[rev-vdW-DF2] CH3O adsorbed on Hf/N-terminated HfN(100): shortest O-Hf distance (adsorbate O, surface Hf) = 1.97 Å, longest C–H bond in the adsorbed species = 1.11 Å, d(C–O) in the adsorbate = 1.39 Å